Computed values

HSE06 on r2SCAN geometries predicts that a Ga atom (bonded to 4 O; 3.95 Å from the defect) at an O vacancy (charge 0; the missing O was bonded to 2 In, 1 Ga and 1 Zn; nearest metals In at 1.8 Å, Zn at 1.9 Å, Ga at 2.2 Å, In at 2.7 Å and Zn at 3.2 Å) in amorphous InGaZnO4 (remark: such values missed their lab check; a learned potential made the glass) has a ⁷¹Ga C_Q of 26.9 MHz.